At the HSE06 on r2SCAN geometries level, an O atom (bonded to 3 In and 1 Zn; 3.40 Å from the defect) at an O vacancy (charge +2; the missing O was bonded to 2 In and 1 Ga; nearest metals Ga at 2.1 Å, In at 2.2 Å, In at 2.3 Å, In at 3.2 Å and Zn at 3.3 Å) in In-Ga-Zn oxide (amorphous, 3:1:1 metal atomic ratio) (remark: such values missed their lab check; a learned potential made the glass; includes a lasting rearrangement of the glass) shows a ¹⁷O quadrupolar coupling constant C_Q of -3.34 MHz.
According to HSE06 on r2SCAN geometries, an O atom (bonded to 3 Ga; 3.52 Å from the defect) at an O vacancy holding two H (charge +2; as one H on metal and a hydroxyl; the missing O was bonded to 3 Ga; nearest metals Ga at 1.9 Å, Ga at 2.3 Å, Ga at 2.5 Å, Ga at 2.7 Å and Ga at 2.9 Å) in non-crystalline Ga₂O₃ (remark: such values missed their lab check; a learned potential made the glass) has a ¹⁷O quadrupolar coupling constant C_Q of 4.90 MHz.